First-principles data

tistarite (Ti2O3), -0.5% (10-10) biaxial strain by DFT-PBEsol => energy relative to the unstrained structure 0.535 meV atom⁻¹, average in-plane normal stress (+ tensile, − compressive) -1.717 GPa
SrPbTi2O6 [P4/mmm], +2% biaxial strain in the (001) plane, other dimensions held by DFT-PBE => energy relative to the unstrained structure 11.66 meV atom⁻¹, average in-plane normal stress (+ tensile, − compressive) 7.190 GPa